DFT results

Task: estimate the LAK on r2SCAN geometries result for an O atom (bonded to 1 In and 3 Zn; to 1 In and 2 Zn without the defect; 3.32 Å from the defect) at an O vacancy (charge 0; the missing O was bonded to 2 In and 1 Ga; nearest metals In at 1.0 Å, In at 2.2 Å, Ga at 2.9 Å, Ga at 3.4 Å and Zn at 3.7 Å) in a-InGaZnO4 cooled at a rate of 270 × 10¹² K/s (remark: such values missed their lab check; a learned potential made the glass; the structure isn't a minimum in HSE06).
Answer: ¹⁷O quadrupole coupling constant (C_Q) 1.29 MHz